ωB97M-V/SMD//B3LYP-D4 predicts that aqueous-phase AlF2(H2O)-NHAl(OH)2(H2O) (before any attack on the bond shown by the dash) has a Al-N Wiberg bond order (bond to the leaving group) of 0.46, an intrinsic atomic orbital charge on the central Al of 1.65 e, an intrinsic atomic orbital charge on the leaving N of -1.07 e, a HOMO energy of -11.165 eV and a LUMO energy (may be a diffuse state) of 0.431 eV.
PBEsol ΔSCF on r²SCAN geometries predicts that a Hf atom (bonded to 6 O at 2.03 to 2.29 Å and 1 Al at 3.33 Å; 4.0 Å from the defect's centre; 2.8 Å into the amorphous HfO2 from the electrode's outer plane) at C on O's site (0.4 Å outside the electrode's outer plane) in a stack of Ti3AlC(001)/a-HfO2/Ti3AlC(001) stack (remark: atoms' shifts narrowly missed their lab check; one small model of the interface; includes a wider rearrangement of the stack; atoms move off their sites; the stack's own moments are left out; without the defect, a final state screened by an electron from the metal, up to 1 eV under the poorly screened one; a final state screened by an electron from the metal, up to 1 eV under the poorly screened one; the frozen core made Hf's shifts 21% too large in test molecules) has a core-level Hf 4f binding-energy shift (relative to the same atom without the defect) of -0.43 eV, an initial-state part of the Hf 4f shift (relative to the same atom without the defect) of -0.07 eV and a final-state (screening) part of the Hf 4f shift (relative to the same atom without the defect) of -0.36 eV.
r²SCAN+rVV10 + harmonic transition-state theory on rescaled rev-vdW-DF2 geometries and vibrations gives inward diffusion of H at the Al-terminated θ-CuAl2(001) surface (1.4 H atoms/nm², from its most stable site on the surface to that up to 2.15 Å deep, no tunneling) (remark: not checked against measurements) a log10 of the rate constant in s⁻¹ (200 °C) of 3.2, a log10 of the rate constant in s⁻¹ (300 °C) of 4.9 and a log10 of the rate constant in s⁻¹ (400 °C) of 6.1.
r2SCAN gives interstitial Zn diffusion in tetragonal Ta4N3 (space group #139) (vacancy-ordered rock-salt structure) a Bader charge of Zn (at the transition state) of -0.70 e, a magnetic moment of Zn (at the transition state) of 0 μB, a relaxation volume (at the transition state) of 17.5 Å³, a shortest Zn-Ta distance (at the transition state) of 2.20 Å and a shortest Zn-N distance (at the transition state) of 2.74 Å.
HISS predicts that interstitial oxygen near the interface between amorphous ZrO2 and the underlying amorphous Al2O3 (5.3 Å into the amorphous ZrO2 from interface 1, bonded to 3 Zr at charge +2, bonded to 3 Zr at charge -2) (remark: one site in one model; the defect moves or rebonds away from this site; not converged with the cell's size; its depth differs with its charge; the same calculation in HSE06 missed its lab check) has a transition level above valence band of amorphous ZrO2 (+2/0) of 1.07 eV.
rev-vdW-DF2//r²SCAN+rVV10 gives the reaction Al(acnac)2* + F* → AlF(acnac)2(g) (acnac = 4-iminopent-2-en-2-olate) at the added Al atom (originally bonded to 5 F) on α-AlF3 (01-12) surface with one additional AlF3 unit on it (1.92 nm² cell) (remark: not checked against measurements) a desorption energy of the etch product of 3.12 eV.
HSE06 predicts that the Bi–vacancy pair (VSi–BiSi) in c-Si (charge +1, spin 1, about Cs symmetry, nucleus: Si with 4 Si at 2.36 to 2.37 Å, 3.83 Å from the atom with the most spin, mean of 2 alike) (remark: the ground state is unsure; the isotropic part lacks core polarization) has a principal ²⁹Si hyperfine value (smallest in size) of -8.90 MHz, a principal ²⁹Si hyperfine value (middle in size) of -9.25 MHz and a principal ²⁹Si hyperfine value (largest in size) of -15.5 MHz.
LAK on r²SCAN geometries predicts that an O atom (bonded to 1 In and 3 Zn; 2.76 Å from the defect) at interstitial H (charge -1; as a hydroxyl; nearest metals Ga at 2.5 Å, Zn at 2.5 Å, In at 3.0 Å, In at 3.0 Å and Ga at 3.0 Å) in amorphous 1:3:6 indium-gallium-zinc oxide (remark: such values missed their lab check; a learned potential made the glass; it may ionize in a larger cell; metals trap two of the electrons, and in HSE06 such forms are almost never as stable as charge +1) has a quadrupole coupling C_Q of ¹⁷O of -2.03 MHz.
r²SCAN+rVV10 with PBEsol's Born charges and ε∞ gives rutile TiO2 with 1 Sr for Ti and 1 O vacancy in 12 formula units (lowest arrangement found, stress-free, space group P1, the ideal rutile cell's axes a ≤ b, single domain at 0 K and fixed strain) (remark: this method missed its lab check; the rutile cell is probably only metastable; the rutile cell is partly reconstructed; the rutile cell can't hold a distortion that may lower it; the cell is polar, so this may be a frozen ferroelectric's response; undoped rutile TiO2 comes out much too soft) a mean static permittivity of 61.6, a static permittivity along a of 57.6, a static permittivity along b of 67.4 and a static permittivity along c of 59.7.
PBEsol gives Mg/Si co-substituted Al0.75Sc0.25N in the layered hexagonal phase, kept flat, with cation-site fractions of 4.17% and 4.17%, respectively (stress-free, one quasi-random Al32Sc12Si2Mg2N48 cell) (remark: not checked against measurements) a lattice constant a of 3.405 Å and a lattice constant c of 4.237 Å.
DD-PBE0 on HSE06 geometries gives a Li–Cu defect pair (Li_i–Cu_Zn) in wurtzite ZnO (charge +1, spin 1/2, about C1 symmetry) a net spin on all the Cu atoms of 0.76 electrons, a net spin on all the Li atoms of 0.00 electrons, a net spin on all the O atoms of 0.23 electrons and a net spin on all the Zn atoms of 0.01 electrons.
r2SCAN predicts that a Zn-for-Ir substitution (ZnIr) in orthorhombic IrSi (space group #62) (rich limits set by the pure elements or spontaneous vacancies, ignoring other compounds) (remark: not checked against measurements) has a solution energy (Ir-rich, Zn from bulk Zn) of 0.97 eV and a solution energy (Si-rich, Zn from bulk Zn) of -0.49 eV.
one-shot HSE06 on r²SCAN+rVV10 orbitals and geometries predicts that a free-standing (101) film of 8 cation layers cut from polar orthorhombic (Pca21) Hf0.5Zr0.5O2 (polar axis c, Hf and Zr in alternate planes, at -3% biaxial strain, bare) (remark: this method missed its lab check; it may have no barrier to the lower form; only metastable; the k-mesh can miss a band edge) has an ionisation energy (from the bulk band edge, polarization's positive face) of 6.30 eV and an ionisation energy (from the bulk band edge, polarization's negative face) of 8.79 eV.
rev-vdW-DF2 predicts that C2H5(ads) → C2H4(ads) + H(ads) on C54-TiSi2(131) (Si/Ti termination, a < b < c) (remark: not checked against measurements) has a reaction energy (each species adsorbed separately) of 0.14 eV.
r²SCAN+rVV10 predicts that the reaction NH3(g) → N(surface) + 3/2 H2(g) on initially bare Mo(211), after adsorbing 2.1 N per nm² (0.97 nm² cell) (remark: this method missed its lab check; its electronic state is in doubt; r2SCAN+rVV10's magnetism here may be an artefact) has a mean reaction energy (from zero up to this coverage) of -0.65 eV.
HSE06 gives a Na–Zr defect pair (Na_i–Zr_Si) in α-quartz SiO2 (space group #154) (charge 0, spin 1/2, about C1 symmetry, nucleus: O with 2 Si at 1.62 to 1.63 Å, 3.32 Å from the atom with the most spin) (remark: this charge is never the stable one) a net p spin on the atom (in its PAW sphere) of 0.005 electrons.